Simulation summary

When orthorhombic GaInPSb in Pmm2, no. 25 ((100) in-plane biaxial strain of +2.4%) is calculated with SevenNet-l3i5+D3(BJ) (machine-learned potential), the average volume per atom is 27.7 Å3/atom.

When TiWSi4 in Amm2 (-1.2% uniaxial strain along [001]) is calculated with r²SCAN, the average volume per atom is 13.9 Å3/atom.

When a two-dimensional structure of Mo$_{2}$WS$_{6}$ (both in-plane lattice constants changed by +3.6%) is calculated with HSE06, the computed band gap is 1.31 eV.

We ran HSE06 on TiSi2O6 in C2 (-3% biaxial strain in the (001) plane, other dimensions held) and found that its computed band gap is 6.09 eV.